DFT results

According to r2SCAN on HSE06 geometries, the Au_Si-In_Si associate in elemental silicon (charge 0, spin 1, about C3v symmetry, nucleus: Au with 3 Si at 2.40 to 2.41 Å and 1 In at 2.75 Å, part of the defect and with the most spin) (remark: the ground state is unsure) has a net unpaired spin inside the atomic Voronoi polyhedron of 0.282 electrons. According to PBEsol on HSE06 geometries, the Nb_Zr-V_O associate in baddeleyite (zirconium(IV) oxide) (charge +2, spin 1/2, on the O site with 3 Zr at a mean 2.09 Å, about C1 symmetry, nucleus: Zr with 7 O at 2.05 to 2.28 Å, 3.4 Å from the atom with the most spin) has a net unpaired spin inside the atomic Voronoi polyhedron of 0.009 electrons. At the DD-PBE0 on HSE06 geometries level, Ti on Hf's site next to interstitial O in HfO2 (space group Pca21) (charge -1, spin 1/2, about C1 symmetry, nucleus: Ti with 7 O at 1.86 to 2.44 Å, part of the defect, 2.96 Å from the atom with the most spin) (remark: this charge is never the stable one; the electron may be partly the host's own) shows a net unpaired spin inside the atomic Voronoi polyhedron of -0.015 electrons. According to r2SCAN on HSE06 geometries, the N_O-Ta_Hf associate in ordered Hf0.5Zr0.5O2 (space group No. 7) (polar orthorhombic phase, Hf and Zr in alternate (001) planes, charge +1, spin 1/2, on the O site with 2 Hf and 1 Zr at a mean 2.11 Å, about C1 symmetry, nucleus: Hf with 6 O at 2.03 to 2.24 Å and 1 N at 2.25 Å, 2.25 Å from the atom with the most spin) (remark: this charge is never the stable one) has a net unpaired spin inside the atomic Voronoi polyhedron of -0.008 electrons. At the DD-PBE0 on HSE06 geometries level, the Si_Ga-V_P associate in gallium monophosphide (charge -1, spin 1/2, about C1 symmetry, nucleus: P with 4 Ga at 2.35 to 2.39 Å, 2.39 Å from the atom with the most spin) (remark: a lower, rearranged state exists) shows a net unpaired spin inside the atomic Voronoi polyhedron of 0.060 electrons. According to r2SCAN on HSE06 geometries, a complex of a substitutional F impurity at the C site and a substitutional vanadium impurity at the Si site in 4H-carborundum (4H polytype, charge 0, spin 1, on the hexagonal site of Si and the quasi-cubic site of C, about Cs symmetry, nucleus: F with 1 Si at 1.65 Å and 1 V at 1.95 Å, part of the defect, 1.95 Å from the atom with the most spin) has a net unpaired spin inside the atomic Voronoi polyhedron of 0.048 electrons. At the PBEsol on HSE06 geometries level, F on O's site next to P on Si's site in HfSiO4 (space group I41/amd) (charge -1, spin 1/2, about C1 symmetry, nucleus: Hf with 8 O at 2.04 to 2.29 Å, 3.46 Å from the atom with the most spin) (remark: this charge is never the stable one) shows a net unpaired spin inside the atomic Voronoi polyhedron of 0.007 electrons. At the DD-PBE0 on HSE06 geometries level, the P_Ge-V_Ge associate in germanium (at the measured lattice, charge -2, spin 1/2, about Cs symmetry, nucleus: Ge with 4 Ge at 2.45 to 2.46 Å, 4.32 Å from the atom with the most spin, mean of 2 alike) (remark: probably depends on the cell's size; sensitive to the k-mesh) shows a net unpaired spin inside the atomic Voronoi polyhedron of 0.016 electrons.